First-principles data

- HgSe in P3221, (10-10) surface, 12.4 Å film: HSE06@PBE ionization energy 6.4 eV; vs experiment: HgSe (F-43m): ionisation energy = 5.8 eV (photoelectric threshold)
- ScInAlN3 in P3m1, (11-20) surface, 7.9 Å film: PW91 ionization energy 3.9 eV
- monoclinic Al6P2As3Sb(010) surface in Cm, 6.1 Å thin film: SCAN ionization energy 5.5 eV
- monoclinic AlGa3P2As2(010) surface in Cm, 6.0 Å thin film: PBEsol+D3 ionization energy 5.3 eV